At the r2SCAN-D4//ωB97X-D3(BJ) level, the gas-phase reaction Hf(MeCp)2(CH3)2 + cyclo[OSiH2OSiH2OSiH2] → Hf(OSiH2OSiH2OSiH2(cyclo[C(CH3)CHCHCHCH]))(MeCp)(CH3)2 (second reactant: a molecular model of a siloxane ring of three Si; surface modeled: silica) (remark: not checked against measurements; another of the model's groups binds in the highest saddle, which may lie too low) shows a ΔH‡ (298 K, singlet path, vs. separated reactants) of 178.1 kJ mol⁻¹.